DFT results

| Compound | Case | Theory | Remark | Result |
|---|---|---|---|---|
| neutral Rb atom interacting with a neutral La atom in vacuum | lowest-energy spin-unrestricted solution found | scalar-relativistic MP2 | unlike r2SCAN's | net number of unpaired electrons at 0.6 Å 2; net number of unpaired electrons at 1.2 Å 0.00; net number of unpaired electrons at 1.3 Å 0.00; net number of unpaired electrons at 1.6 Å 2 |
| an isolated pair of neutral Br and Tl atoms | lowest electronic state found, spin-unrestricted | scalar-relativistic r2SCAN | spin-contaminated, so the true ground state's may differ | net number of unpaired electrons at 0.45 Å 0.00; net number of unpaired electrons at 0.5 Å 0.00 |
| neutral Zr atom interacting with a neutral Lu atom in vacuum | lowest-energy spin-unrestricted solution found | scalar-relativistic r2SCAN | - | net number of unpaired electrons at 0.35 Å 3; net number of unpaired electrons at 0.4 Å 1; net number of unpaired electrons at 0.45 Å 1; net number of unpaired electrons at 0.5 Å 1; net number of unpaired electrons at 0.6 Å 1; net number of unpaired electrons at 0.7 Å 1 |
| isolated neutral Rb–Rb diatomic system | lowest-energy spin-unrestricted solution found | scalar-relativistic r2SCAN | - | net number of unpaired electrons at 1.3 Å 4; net number of unpaired electrons at 1.4 Å 0.00; net number of unpaired electrons at 1.5 Å 0.00; net number of unpaired electrons at 1.6 Å 0.00; net number of unpaired electrons at 1.8 Å 0.00; net number of unpaired electrons at 2 Å 0.00 |
| neutral Nb atom interacting with a neutral Lu atom in vacuum | lowest-energy spin-unrestricted solution found | scalar-relativistic r2SCAN | - | net number of unpaired electrons at 0.8 Å 0.00; net number of unpaired electrons at 0.9 Å 2; net number of unpaired electrons at 1 Å 2; net number of unpaired electrons at 1.1 Å 2; net number of unpaired electrons at 1.2 Å 2; net number of unpaired electrons at 1.3 Å 2 |
| an isolated pair of neutral He and Os atoms | lowest electronic state found, spin-unrestricted | scalar-relativistic PBE0 | unlike r2SCAN's | net number of unpaired electrons at 0.8 Å 2; net number of unpaired electrons at 0.9 Å 2; net number of unpaired electrons at 1 Å 2; net number of unpaired electrons at 1.1 Å 2; net number of unpaired electrons at 1.2 Å 2 |
| neutral C atom interacting with a neutral Hg atom in vacuum | lowest-energy spin-unrestricted solution found | scalar-relativistic r2SCAN | - | net number of unpaired electrons at 0.5 Å 2; net number of unpaired electrons at 0.6 Å 2; net number of unpaired electrons at 0.7 Å 2; net number of unpaired electrons at 0.8 Å 2; net number of unpaired electrons at 0.9 Å 2; net number of unpaired electrons at 1 Å 2 |
| neutral Mn atom interacting with a neutral Se atom in vacuum | lowest-energy spin-unrestricted solution found | scalar-relativistic CCSD(T) | unlike r2SCAN's | net number of unpaired electrons at 1.2 Å 1; net number of unpaired electrons at 1.3 Å 1 |
| neutral Ir atom interacting with a neutral Pt atom in vacuum | lowest-energy spin-unrestricted solution found | scalar-relativistic LDA | unlike r2SCAN's | net number of unpaired electrons at 1.6 Å 1 |
| neutral Na atom interacting with a neutral Hf atom in vacuum | lowest-energy spin-unrestricted solution found | scalar-relativistic r2SCAN | - | net number of unpaired electrons at 2 Å 3; net number of unpaired electrons at 2.2 Å 3; net number of unpaired electrons at 2.4 Å 3; net number of unpaired electrons at 2.6 Å 3; net number of unpaired electrons at 2.8 Å 3 |
| an isolated pair of neutral Ne and S atoms | lowest electronic state found, spin-unrestricted | scalar-relativistic r2SCAN | - | net number of unpaired electrons at 2.6 Å 2; net number of unpaired electrons at 2.8 Å 2 |
| neutral Fe atom interacting with a neutral Os atom in vacuum | lowest-energy spin-unrestricted solution found | scalar-relativistic LDA | unlike r2SCAN's | net number of unpaired electrons at 0.6 Å 2; net number of unpaired electrons at 1.6 Å 2 |
| an isolated pair of neutral S and Sn atoms | lowest electronic state found, spin-unrestricted | scalar-relativistic r2SCAN | - | net number of unpaired electrons at 1.2 Å 0.00; net number of unpaired electrons at 1.3 Å 0.00; net number of unpaired electrons at 1.4 Å 0.00; net number of unpaired electrons at 1.5 Å 0.00; net number of unpaired electrons at 1.6 Å 0.00; net number of unpaired electrons at 1.8 Å 0.00 |
| neutral Na atom interacting with a neutral Ge atom in vacuum | lowest-energy spin-unrestricted solution found | scalar-relativistic ωB97M-V | unlike r2SCAN's | net number of unpaired electrons at 1.3 Å 1; net number of unpaired electrons at 1.4 Å 1 |
| an isolated pair of neutral Cd and Xe atoms | lowest electronic state found, spin-unrestricted | scalar-relativistic LDA | unlike r2SCAN's | net number of unpaired electrons at 0.6 Å 4 |
| neutral Ti atom interacting with a neutral W atom in vacuum | lowest-energy spin-unrestricted solution found | scalar-relativistic r2SCAN | spin-contaminated, so the true ground state's may differ | net number of unpaired electrons at 1.8 Å 0.00 |
| neutral Rh atom interacting with a neutral W atom in vacuum | lowest-energy spin-unrestricted solution found | scalar-relativistic Hartree-Fock | unlike r2SCAN's | net number of unpaired electrons at 0.8 Å 5; net number of unpaired electrons at 0.9 Å 5; net number of unpaired electrons at 1 Å 5; net number of unpaired electrons at 1.1 Å 5; net number of unpaired electrons at 1.8 Å 1 |
| an isolated pair of neutral Kr and Re atoms | lowest electronic state found, spin-unrestricted | scalar-relativistic r2SCAN | - | net number of unpaired electrons at 3.75 Å 5 |
| neutral Si atom interacting with a neutral K atom in vacuum | lowest-energy spin-unrestricted solution found | scalar-relativistic r2SCAN | - | net number of unpaired electrons at 1 Å 1; net number of unpaired electrons at 1.1 Å 1; net number of unpaired electrons at 1.2 Å 1; net number of unpaired electrons at 1.3 Å 1; net number of unpaired electrons at 1.4 Å 1; net number of unpaired electrons at 1.5 Å 1 |
| neutral V atom interacting with a neutral La atom in vacuum | lowest-energy spin-unrestricted solution found | scalar-relativistic r2SCAN | - | net number of unpaired electrons at 0.3 Å 0.00; net number of unpaired electrons at 0.35 Å 0.00; net number of unpaired electrons at 0.4 Å 4; net number of unpaired electrons at 0.45 Å 0.00; net number of unpaired electrons at 0.5 Å 0.00; net number of unpaired electrons at 0.6 Å 0.00 |
| neutral Sn atom interacting with a neutral La atom in vacuum | lowest-energy spin-unrestricted solution found | scalar-relativistic ωB97M-V | unlike r2SCAN's | net number of unpaired electrons at 0.6 Å 5 |
| neutral Ta atom interacting with a neutral Re atom in vacuum | lowest-energy spin-unrestricted solution found | scalar-relativistic r2SCAN | - | net number of unpaired electrons at 0.45 Å 0.00; net number of unpaired electrons at 0.5 Å 2; net number of unpaired electrons at 0.6 Å 2; net number of unpaired electrons at 0.7 Å 2; net number of unpaired electrons at 1.6 Å 0.00; net number of unpaired electrons at 1.8 Å 0.00 |
| neutral Tc atom interacting with a neutral W atom in vacuum | lowest-energy spin-unrestricted solution found | scalar-relativistic MP2 | unlike r2SCAN's | net number of unpaired electrons at 2 Å 5 |
| neutral Al atom interacting with a neutral Sc atom in vacuum | lowest-energy spin-unrestricted solution found | scalar-relativistic r2SCAN | spin-contaminated, so the true ground state's may differ | net number of unpaired electrons at 1.1 Å 2; net number of unpaired electrons at 2.4 Å 2 |
| neutral Mn atom interacting with a neutral Pt atom in vacuum | lowest-energy spin-unrestricted solution found | scalar-relativistic LDA | unlike r2SCAN's | net number of unpaired electrons at 1.1 Å 1; net number of unpaired electrons at 1.4 Å 1 |
| neutral Sc atom interacting with a neutral Lu atom in vacuum | lowest-energy spin-unrestricted solution found | scalar-relativistic LDA | unlike r2SCAN's | net number of unpaired electrons at 1.6 Å 0.00; net number of unpaired electrons at 1.8 Å 0.00; net number of unpaired electrons at 2 Å 0.00 |
| neutral Ti atom interacting with a neutral Ba atom in vacuum | lowest-energy spin-unrestricted solution found | scalar-relativistic r2SCAN | - | net number of unpaired electrons at 0.3 Å 0.00; net number of unpaired electrons at 0.35 Å 2; net number of unpaired electrons at 0.4 Å 2; net number of unpaired electrons at 0.5 Å 2; net number of unpaired electrons at 0.6 Å 2; net number of unpaired electrons at 0.7 Å 0.00 |
| neutral P atom interacting with a neutral Fe atom in vacuum | lowest-energy spin-unrestricted solution found | scalar-relativistic MP2 | unlike r2SCAN's | net number of unpaired electrons at 0.5 Å 1; net number of unpaired electrons at 1.2 Å 1; net number of unpaired electrons at 1.5 Å 5; net number of unpaired electrons at 1.6 Å 5; net number of unpaired electrons at 1.8 Å 1 |
| an isolated pair of neutral Fe and Zr atoms | lowest electronic state found, spin-unrestricted | scalar-relativistic r2SCAN | - | net number of unpaired electrons at 0.6 Å 2; net number of unpaired electrons at 0.7 Å 0.00; net number of unpaired electrons at 0.8 Å 0.00; net number of unpaired electrons at 0.9 Å 0.00; net number of unpaired electrons at 1 Å 0.00; net number of unpaired electrons at 1.1 Å 0.00 |
| neutral Cr atom interacting with a neutral Hf atom in vacuum | lowest-energy spin-unrestricted solution found | scalar-relativistic MP2 | unlike r2SCAN's | net number of unpaired electrons at 0.35 Å 0.00 |
| neutral Tc atom interacting with a neutral Ir atom in vacuum | lowest-energy spin-unrestricted solution found | scalar-relativistic r2SCAN | spin-contaminated, so the true ground state's may differ | net number of unpaired electrons at 0.35 Å 0.00 |
| neutral Si atom interacting with a neutral S atom in vacuum | lowest-energy spin-unrestricted solution found | scalar-relativistic CCSD(T) | unlike r2SCAN's | net number of unpaired electrons at 0.5 Å 0.00 |